First-principles data

Crystal, Case, Theory, Remark, Result
(0001)-oriented β-Si3N4 with surface concentrations of 6.0 × 10¹⁴ NH2/cm² and 6.0 × 10¹⁴ NH/cm², "C atom (in C2H6Al; bonded to 3 H and Al; one of 2 alike) of the adsorbed product of the step N-H* + AlMe3 → N-AlMe2* + CH4, surface coverage 0.67 nm⁻²", PBEsol ΔSCF on r²SCAN+rVV10 geometries, "its lab check passed, but had no case like this; the product may have lower forms", "C 1s binding energy (referenced to the vacuum level of the adsorbate-free surface, calibrated to one measured line) 286.94 eV"
gaseous butane, "C atom (bonded to 2 H and 2 C; one of 2 alike), in the isolated-molecule limit", PBEsol ΔSCF on r²SCAN+rVV10 geometries, -, C 1s photoelectron peak position on a vacuum-referenced binding-energy scale calibrated with one experimental line 290.55 eV; C 1s binding energy shift relative to C bonded to 4 H in gas-phase CH4 -0.29 eV
"hydroxylated α-Al2O3(0001), with 15.3 bridging OH per nm²", "C atom (bonded to 2 O and C) of intact adsorbed CF3COOH, coverage 0.73 per nm²", HSE06 ΔSCF on r²SCAN+rVV10 geometries, "its lab check passed, but had no case like this; partly dissociated, with a bond stretched by over 18%; less sure, as electrons probably drifted into a level that the hole pulls down", "C 1s binding energy (referenced to the vacuum level of the adsorbate-free surface, calibrated to one measured line) 293.85 eV"
1 ML H(fcc)/Ru(0001), "C atom (in C5H9N2, which has no bond to the surface; bonded to H, C and N; one of 2 alike) of reacted 1,3-dimethylimidazol-2-ylidene (turned into C5H9N2 (with H from the slab, with no bond to the surface)), surface coverage 0.99 nm⁻²", PBEsol ΔSCF on r²SCAN+rVV10 geometries, "its lab check passed, but had no case like this; other products may be lower; the hole is probably overscreened in this small cell; a charge-transfer final state, so the main line may lie higher", "C 1s BE (vs. EF, one-point calibration to experiment) 286.45 eV"
Mo(110)-(2×1) with 0.5 ML of O in threefold hollow sites, "C atom (bonded to 3 H and Al; one of 2 alike) of intact adsorbed AlMe2Cl, surface coverage 0.89 nm⁻²", PBEsol ΔSCF on r²SCAN+rVV10 geometries, "its lab check passed, but had no case like this; at best metastable, as a reacted form is lower", "C 1s BE (vs. EF, one-point calibration to experiment) 283.38 eV"
uncovered (111) face of iridium, "C atom (in C5H5Ru; bonded to H, 2 C and Ru; one of 5 alike) of the adsorbed product of the step RuCp2 → Ru(C5H5)* + C5H5*, surface coverage 0.98 nm⁻²", RPBE ΔSCF on r²SCAN+rVV10 geometries, "its lab check passed, but had no case like this; the product may have lower forms", "C 1s BE (vs. EF, one-point calibration to experiment) 284.51 eV"
"hydroxylated α-cristobalite SiO2(101) (single silanols, 4.9 OH/nm²)", "C atom (in C3H10N, which has no bond to the surface; bonded to 2 H, N and C) of reacted HNEtMe (turned into C3H10N (with H from the slab, with no bond to the surface)), surface coverage 0.61 nm⁻²", HSE06 ΔSCF on r²SCAN+rVV10 geometries, "its lab check passed, but had no case like this; other products may be lower", "C 1s binding energy (referenced to the vacuum level of the adsorbate-free surface, calibrated to one measured line) 292.17 eV"
bare Si(100) p(2×2) surface with tilted dimers, "C atom (in C2H6B; bonded to 3 H and B; one of 2 alike) of reacted BMe3 (split into C2H6B (on Si) and CH3 (on Si)), surface coverage 0.85 nm⁻²", PBEsol ΔSCF on r²SCAN+rVV10 geometries, "its lab check passed, but had no case like this; other products may be lower", "C 1s binding energy (referenced to the vacuum level of the adsorbate-free surface, calibrated to one measured line) 289.20 eV"
gaseous 1-methoxy-2-methyl-2-propanol (Hmmp), "C atom (bonded to 2 H, O and C), in the isolated-molecule limit", HSE06 ΔSCF on r²SCAN+rVV10 geometries, -, C 1s photoelectron peak position on a vacuum-referenced binding-energy scale calibrated with one experimental line 291.97 eV; C 1s binding energy shift relative to C bonded to 4 H in gas-phase CH4 1.13 eV
"CoSi2(111) (bare, Si-Co-Si termination)", "C atom (in CH3Cl2Si; bonded to 3 H and Si) of reacted SiMeCl3 (split into CH3Cl2Si (on Co and Si) and Cl (on Co and Si)), surface coverage 0.91 nm⁻²", RPBE ΔSCF on r²SCAN+rVV10 geometries, "its lab check passed, but had no case like this; other products may be lower", "C 1s BE (vs. EF, one-point calibration to experiment) 283.88 eV"
hydroxylated m-HfO2(-111) with terminal and bridging OH coverages of 2.3 and 2.3 nm⁻², "C atom (in C9H17HfN2O3; bonded to H, 2 C and Hf; C-C 1.38 to 1.42 Å, C-Hf 2.52 Å) of the adsorbed product of the step O-Hf(C5H5)(NMe2)2* + O3 → O-Hf(NMe2)2(C5H5O3)* (earlier: HfCp(NMe2)3 binds at O-H and loses NMe2 as HNMe2), surface coverage 0.76 nm⁻²", HSE06 ΔSCF on r²SCAN+rVV10 geometries, "its lab check passed, but had no case like this; the product may have lower forms", "C 1s binding energy (referenced to the vacuum level of the adsorbate-free surface, calibrated to one measured line) 290.29 eV"
uncovered (110) face of tungsten, "C atom (in C8H13Pt; bonded to 3 C and Pt) of reacted Pt(MeCp)Me3 (split into C8H13Pt (on W) and CH3 (on W)), surface coverage 0.88 nm⁻²", r²SCAN ΔSCF on r²SCAN+rVV10 geometries, "its lab check passed, but had no case like this; other products may be lower", "C 1s BE (vs. EF, one-point calibration to experiment) 284.50 eV"
bare RuAl(110), "C atom (bonded to 3 H and C; one of 2 alike) of intact adsorbed iPrOH, coverage 1.00 per nm²", PBEsol ΔSCF on r²SCAN+rVV10 geometries, "its lab check passed, but had no case like this", "C 1s BE (vs. EF, one-point calibration to experiment) 284.74 eV"
hydroxylated m-ZrO2(-111) slab with 4.5 bridge-bonded OH per nm² of surface, "C atom (bonded to H and 2 C) of intact adsorbed acetylacetone (enol), surface coverage 0.75 nm⁻²", PBEsol ΔSCF on r²SCAN+rVV10 geometries, "its lab check passed, but had no case like this; at best metastable, as a reacted form is lower; a bond of the surface opens", "C 1s binding energy (referenced to the vacuum level of the adsorbate-free surface, calibrated to one measured line) 289.29 eV"
gaseous triisopropoxoaluminium (Al(OiPr)3), "C atom (bonded to 3 H and C; one of 6 alike), in the isolated-molecule limit", PBEsol ΔSCF on r²SCAN+rVV10 geometries, "its lab check passed, but lacked some of these elements", C 1s photoelectron peak position on a vacuum-referenced binding-energy scale calibrated with one experimental line 290.29 eV; C 1s binding energy shift relative to C bonded to 4 H in gas-phase CH4 -0.54 eV
"NiSi(010) (clean surface, Pnma indexing, b = shortest axis)", "C atom (bonded to H and 2 C, and to Si of the surface; one of 3 alike) of intact adsorbed benzene, surface coverage 0.89 nm⁻²", r²SCAN ΔSCF on r²SCAN+rVV10 geometries, "its lab check passed, but had no case like this; the thin slab distorts; the surface is metastable, as it has a lower form", "C 1s BE (vs. EF, one-point calibration to experiment) 284.57 eV"